- transition state for diffusion of Si into the Al-terminated γ-TiAl(110) surface, indices of the four-atom cell, 1.5 Si atoms/nm², between its most stable site up to 2.15 Å deep and that 2.15 to 5 Å deep: rev-vdW-DF2 (remark: the saddle leads to a state with a displaced host atom) smaller of the two silicon normal-mode frequencies transverse to the reaction path with the host immobilized 356 cm⁻¹, wavenumber ν̃ of the higher of two localised Si modes across the path in a static lattice 367 cm⁻¹